Simulation summary

| Crystal | Space group | System | Functional | Remark | Result |
|---|---|---|---|---|---|
| amorphous phase of InGaZnO₄ (270 K/ps quench) | - | O atom (bonded to 1 In and 3 Zn; 3.04 Å from the defect) at an O vacancy (charge 0; the missing O was bonded to 1 In, 2 Ga and 1 Zn; nearest metals In at 1.2 Å, Ga at 1.7 Å, Ga at 2.3 Å, Zn at 2.6 Å and In at 3.6 Å) | LAK on r2SCAN geometries | such values missed their lab check; a learned potential made the glass | ¹⁷O quadrupole coupling constant (C_Q) -2.19 MHz |
| wurtzite cadmium(II) selenide | P6₃mc | substitutional germanium impurity at the selenium site, μi = μi(pure element) for every species | r2SCAN+rVV10 with HSE06 band edges | not checked against measurements | formation energy for EF in the middle of the band gap 3.80 eV; energetically most favorable charge state, Fermi level halfway between VBM and CBM 0.00 e |
| corundum-type gallium sesquioxide | - | interstitial magnesium atom | HSE06 hybrid DFT | a further charge may be stable; a lower state may be missing; this method missed its lab check | highest stable charge state 2 e; lowest stable charge state q 0.00 e |
| filled Re3B-type NPV₃ | - | (110) single crystal, in-plane transport perpendicular to [1-10], fully diffuse surface scattering (p = 0) | r2SCAN + a Boltzmann size-effect model | not checked against measurements; its bulk resistivity comes from a calculation that missed its lab check; the mean free path is too short for Boltzmann transport to be reliable | resistivity of a 5 nm wide square wire at 295 K 65.9 micro-ohm cm; resistivity of a 10 nm wide square wire at 295 K 58.5 micro-ohm cm; resistivity of a 20 nm wide square wire at 295 K 55.0 micro-ohm cm |
| surface reaction SiHI₃(a) → SiHI₂(a) + I(a) on the Si termination of hexagonal MoSi₂(10-11) | - | - | optB88-vdW//rev-vdW-DF2 | the same calculation in rev-vdW-DF2 missed its lab check; the saddle is mainly another motion than the bond's breaking; further bonds break past the saddle | Ea from the adsorbed reactant 0.19 eV; apparent activation barrier, referenced to the gas-phase reactant -0.64 eV |
| gaseous YCl3(SMe2) | - | name: trichloro(dimethyl sulfide)yttrium | B2GP-PLYP-D3(BJ)//ωB97X-D3(BJ) | not checked against measurements; not a one-electron transition, so may not be a spectrum's first strong band | VDE (anion optimizes to a loose complex of fragments) 4.85 eV |
| reaction CoCl(NH₂)(g) + e⁻ → CoCl(g) + NH₂⁺(g) + 2e⁻ | - | - | B2GP-PLYP-D3(BJ)//ωB97X-D3(BJ) | not checked against measurements; an electronic state is unsure; spin-contaminated | thermochemical threshold Eth(0 K) 14.83 eV |
| pristine (100) surface of TiN | - | tricarbonyl(trimethylenemethane)ruthenium adsorbed on a full inhibitor layer of butanal (bound by butanal → C4H7O* + ½ H2; 5.6 per nm²), less one molecule per cell,, supercell area of 1.78 nm² | transition-state theory on r2SCAN+rVV10 | not checked against measurements; with estimated vibrations | Arrhenius E_des for intact molecular desorption at 250 °C 0.47 eV; log10(ν_des / s⁻¹) for desorption of the intact molecule at 250 °C 17.6; log10 of the molecular desorption rate constant in s⁻¹ at 150 °C 11.9; log10 of the molecular desorption rate constant in s⁻¹ at 250 °C 13.0 |
| amorphous multicomponent oxide with In, Ga and Zn cations in a mole ratio of 4:2:3 | - | H atom (of a hydroxyl; nearest O at 1.005 and 1.69 Å; its O has Zn at 1.97 Å (which has 4 O), In at 2.15 Å (5 O), Zn at 2.24 Å (4 O)) at interstitial H (charge +1; as a hydroxyl; nearest metals Zn at 2.4 Å, In at 2.5 Å, Zn at 2.6 Å, In at 2.7 Å and Ga at 3.0 Å) | LAK on r2SCAN geometries | such values missed their lab check, which had only other elements; a learned potential made the glass | quadrupolar coupling C_Q(²H) 0.181 MHz; EFG asymmetry parameter η 0.09 |
| α-aluminum(III) oxide | - | vacancy-scandium pair (V_{Al}–Sc_{Al}), in the energetically most favorable arrangement on its migration route | r2SCAN meta-GGA | a rival form or path lies close; not checked against measurements | Ω_rel for q = -3 with EF at the valence-band maximum 13.5 Å³; relaxation volume ΔV_rel of the -3 charge state, Fermi energy at the conduction band edge -10.3 Å³ |
| Al(CH₃)I* → Al(CH₃)* + I* on Al/Sc-terminated Al₃Sc(111) | - | - | optB88-vdW//rev-vdW-DF2 | the same calculation in rev-vdW-DF2 missed its lab check | Ea from the adsorbed reactant 0.07 eV |
| hydroxylated monoclinic HfO₂(-111) surface (2.3 terminal OH/nm², 2.3 bridging OH/nm²) | - | C atom (bonded to H and 2 C, and to Hf of the surface) of intact adsorbed MgCp2, adsorbed at a surface density of 0.76 × 10¹⁴ per cm² | r2SCAN ΔSCF on r2SCAN+rVV10 geometries | its lab check passed, but had no case like this; partly dissociated, with a bond stretched by over 18% | C 1s binding energy (referenced to the vacuum level of the adsorbate-free surface, calibrated to one measured line) 288.46 eV |
| Zr7P4 | C2/m | - | rev-vdW-DF2 | - | V/N 18 Å^3/atom |
| gaseous CrOCl | - | name: chlorooxochromium | CCSD(T)//ωB97X-D3(BJ) | not checked against measurements | vertical ionization energy 9.43 eV; vertical first electron affinity 1.56 eV; adiabatic electron affinity 1.80 eV |
| SiFI2 adsorbed on Si-terminated CoSi2(111) | - | - | RPBE//rev-vdW-DF2 | the same calculation in rev-vdW-DF2 missed its lab check | formation energy w.r.t. HF(g) + SiH₄(g) + HI(g) + H₂(g) -2.62 eV |
| electron-attachment-induced NH₂ loss from gas-phase InH(NH₂)₂ giving InH(NH₂)⁻ | - | - | B2GP-PLYP-D3(BJ)//ωB97X-D3(BJ) | not checked against measurements; a structure keeps a stray imaginary mode | thermochemical threshold Eth(0 K) 1.64 eV |